Calculated properties

Crystal; Space group; Functional; Result
La3Cu3Al8; Immm; r²SCAN; "mean Bader charge (La) 1.28 e; mean Bader charge (Cu) -1.33 e; mean Bader charge (Al) 0.02 e"
tetragonal cesium yttrium bismuth sulfide (Cs2Y2Bi2S); I4/mmm; r²SCAN+rVV10; "sunlight absorbed by an opaque piece 69 %; daylight through a 10 nm film 49 %; width of hyperbolic range 0.00 eV; mean interband ε2 from 800 to 2500 nm 3.2"
tetragonal V2RhIr intermetallic; P4/mmm; r²SCAN; "mean Bader charge (V) 1.12 e; mean Bader charge (Rh) -0.89 e; mean Bader charge (Ir) -1.36 e"
La8Cu7O19; C2/c; r²SCAN; "hole mass (along b) 2.1 m_e; hole mass (along a) 2.9 m_e"
triclinic C9H13N3O3; P-1; r²SCAN+rVV10; "electrons per atom (filled shells, C 2p) 2.6; band centre from the valence band top (filled shells, C 2p) -5.57 eV; electrons per atom (filled shells, H 1s) 0.7; band centre from the valence band top (filled shells, H 1s) -5.67 eV; electrons per atom (filled shells, O 2p) 4.6; band centre from the valence band top (filled shells, O 2p) -4.01 eV"
hexagonal BaYZn4 intermetallic; P6/mmm; r²SCAN; "absorption of a small sphere in water (400 to 700 nm) 22 μm²/μm³; absorption of a small sphere in water (700 to 1350 nm) 5.8 μm²/μm³"
hexagonal Zr5In intermetallic; P-62m; r²SCAN; "mean Bader basin volume (Zr) 22.2 Å³; mean Bader basin volume (In) 27.2 Å³"
tetragonal La2MgPt4Sn3 intermetallic; P-4m2; r²SCAN; "states at the Fermi level per eV per atom of its element (La 5d) 0.76; states at the Fermi level per eV per atom of its element (La 4f) 0.082; states at the Fermi level per eV per atom of its element (Pt 5d) 0.26; states at the Fermi level per eV per atom of its element (Sn 5s) 0.030; states at the Fermi level per eV per atom of its element (Sn 5p) 0.41"